Computed values

r²SCAN run on MoAlGe2 [P42nm] finished: formation enthalpy = 0.02 eV atom⁻¹
r²SCAN run on tetragonal TiTa2O4N2 [P4_2/mnm] finished: formation enthalpy = -2.46 eV atom⁻¹
r²SCAN run on monoclinic Cu24MgAl7S32 [Cm] finished: formation enthalpy = -0.62 eV atom⁻¹
r2SCANh run on tetragonal Ga4GeTe4 [I-4] finished: formation enthalpy = -0.40 eV atom⁻¹
r²SCAN run on cubic VMnFe2 [Fm-3m] finished: formation enthalpy = -0.01 eV atom⁻¹
r²SCAN run on rhombohedral Sr3Hg4CdO8 [R-3m] finished: formation enthalpy = -1.59 eV atom⁻¹
r²SCAN run on trigonal Re4Pt3 [P-3m1] finished: formation enthalpy = 0.00 eV atom⁻¹
r2SCAN+rVV10 run on CdSi7As2 [I-4m2] finished: formation enthalpy = -0.03 eV atom⁻¹
r2SCAN+rVV10 run on ZrNb2SbTe6 [I4/mmm] finished: formation enthalpy = -0.59 eV atom⁻¹
r²SCAN run on hexagonal LiZn3 [P6_3/mmc] finished: formation enthalpy = -0.16 eV atom⁻¹
r²SCAN run on cubic zirconium monosilicide (ZrSi) [Fm-3m] finished: formation enthalpy = -0.75 eV atom⁻¹; vs lab value: ZrSi (FeB type, Pnma): formation enthalpy -37 kcal/mol (298 K)
r²SCAN run on orthorhombic TiV4B6 [Cmmm] finished: formation enthalpy = -0.95 eV atom⁻¹
r²SCAN run on monoclinic Rb4SnO4 [P2_1/c] finished: formation enthalpy = -1.62 eV atom⁻¹
r2SCAN+rVV10 run on Sn7Te2Cl10 [P1] finished: formation enthalpy = -0.98 eV atom⁻¹
r²SCAN run on rhombohedral CaYO2F [R3m] finished: formation enthalpy = -3.64 eV atom⁻¹
r²SCAN run on tetragonal lanthanum vanadate (LaVO4) [I4_1/a] finished: formation enthalpy = -3.27 eV atom⁻¹
HSE run on tetragonal ZnGa2GeN4 [I-4] finished: formation enthalpy = -0.39 eV atom⁻¹
r2SCAN+rVV10 run on monoclinic hafnium oxysulfide (HfOS) [C2/m] finished: formation enthalpy = -2.67 eV atom⁻¹
r²SCAN run on MgZn4O5 [I-4] finished: formation enthalpy = -1.87 eV atom⁻¹
r²SCAN run on orthorhombic RbSc2F7 [Cmmm] finished: formation enthalpy = -4.06 eV atom⁻¹
vdW-DF3-opt2 run on Na4Li2GeSbS2 [P1] finished: formation enthalpy = -0.77 eV atom⁻¹
HSE run on monoclinic Be5Si2N6 [C2] finished: formation enthalpy = -1.22 eV atom⁻¹
optB86b-vdW run on orthorhombic PoSe3 [Cmcm] finished: formation enthalpy = 0.00 eV atom⁻¹
LDA run on CdIn [R-3m] finished: formation enthalpy = 0.04 eV atom⁻¹